transition-state theory on optB88-vdW//r2SCAN+rVV10 (no better than guessing on published processes) run on bare Mo(110) versus amorphous TiO2 with 4.1 OH per nm², initial uptake of MoO2Cl2 after the inhibitor (dimethylamino)trimethylsilane (100 Pa; a full layer wherever it stays), precursor at 10 Pa (remark: r2SCAN+rVV10 missed its lab check on sticking probabilities; first steps on ideal surfaces, not a film's selectivity; one patch of a glass that a learned potential made; the limits are for a further step that takes 1 s or no time; this approach missed its lab check on selectivity; uptake on Mo(110) may be too high; uptake on TiO2 may be too low) finished: lower bound on the base-10 logarithm of the uptake rate on Mo(110) relative to TiO₂ at 400 °C = 10.8, lower bound on the base-10 logarithm of the uptake rate on Mo(110) relative to TiO₂ at 550 °C = 9.6, upper bound for the uptake rate on Mo(110) relative to that on TiO₂, as log10, at 400 °C = 13.9, upper bound for the uptake rate on Mo(110) relative to that on TiO₂, as log10, at 550 °C = 14.6